bare (110) surface of NiAl, ordered monolayer of C6H6O (R-OH → RO* + ½ H2, R = phenyl), areal density 3.46 nm⁻², 2-molecule supercell / optB88-vdW on rev-vdW-DF2 geometries (remark: not checked against measurements; noisy by about 0.05 eV) / bare-surface work function Φ0 4.88 eV
pristine (111) facet of Pt, ordered monolayer of the carboxylic acid C7H6O2 (R-COOH → RCOO* + ½ H2, R = phenyl), areal density 3.75 nm⁻², 1-molecule supercell / optB88-vdW on rev-vdW-DF2 geometries (remark: not checked against measurements; noisy by about 0.05 eV) / bare-surface work function Φ0 6.00 eV
pristine (111) facet of Al, ordered monolayer of the alkyne C6H10 (R-C≡CH → RCC* + ½ H2, R = butyl), areal density 4.15 nm⁻², 2-molecule supercell / BEEF-vdW on rev-vdW-DF2 geometries (remark: not checked against measurements) / bare-surface work function Φ0 4.28 eV
pristine (111) facet of Ag, ordered monolayer of the thiol C11H22S (R-SH → RS* + ½ H2, R = undec-10-enyl), areal density 3.97 nm⁻², 2-molecule supercell / optB88-vdW on rev-vdW-DF2 geometries (remark: not checked against measurements; noisy by about 0.05 eV) / bare-surface work function Φ0 4.81 eV
pristine (111) facet of Ir, ordered monolayer of the phosphonic acid C10H6F17O3P (R-PO(OH)2 → RPO3H* + ½ H2, R = 1H,1H,2H,2H-perfluorodecyl), areal density 2.62 nm⁻², 1-molecule supercell / r²SCAN+rVV10 on rev-vdW-DF2 geometries (remark: not checked against measurements) / bare-surface work function Φ0 5.65 eV
pristine (110) facet of Nb, ordered monolayer of the phosphonic acid C12H27O3P (R-PO(OH)2 → RPO3H* + ½ H2, R = dodecyl), areal density 5.21 nm⁻², 2-molecule supercell / optB88-vdW on rev-vdW-DF2 geometries (remark: not checked against measurements; noisy by about 0.05 eV) / bare-surface work function Φ0 4.70 eV
bare (100) surface of TiN, ordered monolayer of the alkyne C8H6 (R-C≡CH → RCC* + ½ H2, R = phenyl), areal density 3.2 nm⁻², 2-molecule supercell / optB88-vdW on rev-vdW-DF2 geometries (remark: not checked against measurements; noisy by about 0.05 eV) / bare-surface work function Φ0 3.19 eV
pristine (110) facet of Ta, ordered monolayer of the carboxylic acid C12H24O3 (R-COOH → RCOO* + ½ H2, R = 11-hydroxyundecyl), areal density 5.21 nm⁻², 2-molecule supercell / rev-vdW-DF2 (remark: not checked against measurements) / bare-surface work function Φ0 5.02 eV
bare RuO2(110), ordered monolayer of the alcohol C4H10O (R-OH → RO* + H*, R = butyl, H* on a surface anion), 2.55 molecules per nm², 1 per cell / rev-vdW-DF2 (remark: not checked against measurements; r2SCAN+rVV10's magnetism here may be an artefact) / bare-surface work function Φ0 5.68 eV
pristine (111) facet of Rh, ordered monolayer of the carboxylic acid C3H6O2 (R-COOH → RCOO* + ½ H2, R = ethyl), areal density 5.36 nm⁻², 1-molecule supercell / optB88-vdW on rev-vdW-DF2 geometries (remark: not checked against measurements; noisy by about 0.05 eV) / bare-surface work function Φ0 5.46 eV
pristine (110) facet of Cu, ordered monolayer of the carboxylic acid C19H38O2 (R-COOH → RCOO* + ½ H2, R = octadecyl), areal density 5.58 nm⁻², 1-molecule supercell / BEEF-vdW on rev-vdW-DF2 geometries (remark: not checked against measurements) / bare-surface work function Φ0 4.65 eV
pristine (111) facet of Ni, ordered monolayer of the thiol C8H18S (R-SH → RS* + ½ H2, R = octyl), areal density 5.5 nm⁻², 2-molecule supercell / optB88-vdW on rev-vdW-DF2 geometries (remark: not checked against measurements; noisy by about 0.05 eV) / bare-surface work function Φ0 5.39 eV